Simulation summary

At the r²SCAN+rVV10 level, orthorhombic LaAg₅Te₄ [Immm] shows an electron density-of-states effective mass of 0.056 m_0, an effective density of states in the conduction band at 300 K of 3.3e+17 per cm³, a CB1–CB2 separation of 0.85 eV, a hole eff. mass of 0.21 m_0, a valence band DOS mass of 0.50 m_0 and an effective density of states in the valence band at 300 K of 9e+18 per cm³.
According to r2SCAN, cubic Fr₂NaCuF₆ [Fm3̄m] has an electron density-of-states effective mass of 7.6 m_0, an effective density of states in the conduction band at 300 K of 5.3e+20 per cm³, an energy separation to the next conduction band of the same spin of 0.02 eV, a hole eff. mass of 9.6 m_0, a valence band DOS mass of 15 m_0 and an effective density of states in the valence band at 300 K of 1.5e+21 per cm³.
At the r²SCAN+U+rVV10 level, tetragonal Cs₂MnCl₂F₂ [I4/mmm] shows an electron density-of-states effective mass of 0.48 m_0, an effective density of states in the conduction band at 300 K of 8.3e+18 per cm³, an energy separation to the next conduction band of the same spin of 0.20 eV, a hole eff. mass of 27 m_0, a valence band DOS mass of 14 m_0 and an effective density of states in the valence band at 300 K of 1.3e+21 per cm³.
At the r²SCAN+U level, tetragonal GeMoO₄ [I4₁md] shows an electron density-of-states effective mass of 0.62 m_0, an effective density of states in the conduction band at 300 K of 1.2e+19 per cm³, an energy separation to the next conduction band of the same spin of 1.29 eV, a ΔE from CBM to opposite-spin CBM of 1.29 eV, a hole eff. mass of 2.8 m_0 and a valence band DOS mass of 4.3 m_0.
At the r2SCAN level, triclinic Sb₂(HPO₃)₃ [P1̄] shows an electron density-of-states effective mass of 3.9 m_0, an effective density of states in the conduction band at 300 K of 2e+20 per cm³, a CB1–CB2 separation of 0.00 eV, a hole eff. mass of 2.3 m_0, a valence band DOS mass of 2.7 m_0 and an effective density of states in the valence band at 300 K of 1.1e+20 per cm³.
At the r²SCAN+rVV10 level, trigonal W₃Te₄Se₂ [P3m1] shows an electron density-of-states effective mass of 1.1 m_0, an effective density of states in the conduction band at 300 K of 3e+19 per cm³, a CB1–CB2 separation of 0.95 eV, a hole eff. mass of 0.78 m_0, a valence band DOS mass of 1.4 m_0 and an effective density of states in the valence band at 300 K of 4.2e+19 per cm³.
According to r2SCAN, VO2F [P1] has an electron density-of-states effective mass of 9.8 m_0, an effective density of states in the conduction band at 300 K of 7.7e+20 per cm³, a CB1–CB2 separation of 0.05 eV, a hole eff. mass of 5.5 m_0, a valence band DOS mass of 9.1 m_0 and an effective density of states in the valence band at 300 K of 6.9e+20 per cm³.
At the r²SCAN+rVV10 level, triclinic C₁₅H₁₂AuNO₂ [P1̄] shows an electron density-of-states effective mass of 1.7 m_0, an effective density of states in the conduction band at 300 K of 5.5e+19 per cm³, a CB1–CB2 separation of 0.63 eV, a hole eff. mass of 16 m_0, a valence band DOS mass of 8.2 m_0 and an effective density of states in the valence band at 300 K of 5.9e+20 per cm³.
At the r2SCAN level, orthorhombic (H₃O)LiSO₄ [Pna2₁] shows an electron density-of-states effective mass of 0.59 m_0, an effective density of states in the conduction band at 300 K of 1.1e+19 per cm³, a CB1–CB2 separation of 1.69 eV, a hole eff. mass of 10 m_0, a valence band DOS mass of 11 m_0 and an effective density of states in the valence band at 300 K of 8.6e+20 per cm³.
According to r²SCAN+rVV10, triclinic C₁₀H₁₈O₄ [P1̄] has an electron density-of-states effective mass of 4.3 m_0, an effective density of states in the conduction band at 300 K of 2.2e+20 per cm³, a CB1–CB2 separation of 2.38 eV, a hole eff. mass of 7.2 m_0, a valence band DOS mass of 14 m_0 and an effective density of states in the valence band at 300 K of 1.3e+21 per cm³.
According to r2SCAN, triclinic Gd(SeO₃)F [P1̄] has an electron density-of-states effective mass of 6.0 m_0, an effective density of states in the conduction band at 300 K of 3.7e+20 per cm³, an energy separation to the next conduction band of the same spin of 0.02 eV, a ΔE from CBM to opposite-spin CBM of 0.22 eV, a hole eff. mass of 2.4 m_0 and a valence band DOS mass of 2.6 m_0.
At the r²SCAN+rVV10 level, orthorhombic Na₄BaCl₆ [Cmcm] shows an electron density-of-states effective mass of 2.0 m_0, an effective density of states in the conduction band at 300 K of 7.1e+19 per cm³, a CB1–CB2 separation of 0.00 eV, a hole eff. mass of 4.1 m_0, a valence band DOS mass of 4.1 m_0 and an effective density of states in the valence band at 300 K of 2.1e+20 per cm³.
At the r2SCAN level, hexagonal K₂BO₃ [P6₃/mmc] shows an electron density-of-states effective mass of 7.5 m_0, an effective density of states in the conduction band at 300 K of 5.2e+20 per cm³, an energy separation to the next conduction band of the same spin of 0.00 eV, a hole eff. mass of 9.4 m_0, a valence band DOS mass of 13 m_0 and an effective density of states in the valence band at 300 K of 1.2e+21 per cm³.
According to r2SCAN, Pb2FePuO8 [Cmmm] has an electron density-of-states effective mass of 6.1 m_0, an effective density of states in the conduction band at 300 K of 3.8e+20 per cm³, an energy separation to the next conduction band of the same spin of 0.19 eV, a hole eff. mass of 3.2 m_0, a valence band DOS mass of 3.1 m_0 and an effective density of states in the valence band at 300 K of 1.4e+20 per cm³.
According to r²SCAN+rVV10, monoclinic Ba₂PdCl₆ [P2₁/c] has an electron density-of-states effective mass of 19 m_0, an effective density of states in the conduction band at 300 K of 2.1e+21 per cm³, a CB1–CB2 separation of 0.00 eV, a hole eff. mass of 4.5 m_0, a valence band DOS mass of 7.5 m_0 and an effective density of states in the valence band at 300 K of 5.2e+20 per cm³.
According to r²SCAN+rVV10, RbCeZnS3 [Cmcm] has an electron density-of-states effective mass of 19 m_0, an effective density of states in the conduction band at 300 K of 2.1e+21 per cm³, an energy separation to the next conduction band of the same spin of 0.00 eV, a valence band DOS mass of 28 m_0, an effective density of states in the valence band at 300 K of 3.8e+21 per cm³ and an energy separation to the next valence band of the same spin of 0.00 eV.